According to r2SCAN+rVV10, Ag2CdSiTe3S (Cm, no. 8) has a hydrogenic acceptor radius of 5.4 Å, a donor level depth E_C − E_D (hydrogenic model) of 15.0 meV, a hydrogenic donor radius of 42.9 Å and a static dielectric constant for point-charge screening of 11.2.